Calculated properties

r²SCAN run on amorphous InGaZnO4, O atom (bonded to 1 In, 1 Ga and 2 Zn; 3.20 Å from the defect) at an O vacancy (charge 0; the missing O was bonded to 2 In, 1 Ga and 1 Zn; nearest metals Ga at 1.4 Å, In at 2.0 Å, Zn at 2.5 Å, In at 2.7 Å and Zn at 3.2 Å) (remark: not checked against measurements; a learned potential made the glass; with the core hole its sign may differ) finished: initial-state O 1s binding-energy shift (relative to its element's mean in the defect-free film) = -0.20 eV, initial-state O 1s binding-energy shift (relative to the same atom without the defect) = -0.23 eV